Computed values

compound  symmetry  system  method  min. pitch of two adjacent waveguides operating at 1550 nm [nm]
Ga2PtIrNbHfLi2  R3m  gap: HSE06, wavelength: 1550, height: 310  MPB, on r2SCAN with the gap of HSE06  777
In2Te3Se2  C2/m  -  MPB, on r2SCAN+rVV10 with the gap of HSE06  928